Within HSE06 with spin-orbit coupling, K2ZnGe2O6 (space group C2221) is found to have a theoretical bandgap energy of 4.8 eV. monoclinic Ba2Pb3O8 (space group C2/m) was studied in r²SCAN, where its theoretical bandgap energy equals 1.5 eV. Within HSE, Ag2HgSnSe2S2 (space group C2) is found to have a theoretical bandgap energy of 0.7 eV. tetragonal Al2BiAs (space group I-42d) was studied in HSE, where its theoretical bandgap energy equals 1.4 eV. MgIn2S4 (space group Imma) was studied in HSE, where its theoretical bandgap energy equals 2.0 eV. Within HSE, orthorhombic CaZn2O3 (space group Cmc21) is found to have a theoretical bandgap energy of 3.5 eV. Within r²SCAN, tetragonal W2B (space group I4/m) is found to have a theoretical bandgap energy of 0.0 eV. Experiment gives W2B (I4/mcm) a band gap of 0 eV (a metal, no gap). Within DD-r2SCANH with spin-orbit coupling, tetragonal Ga4GeSb2Te (space group I-42m) is found to have a theoretical bandgap energy of 0.6 eV.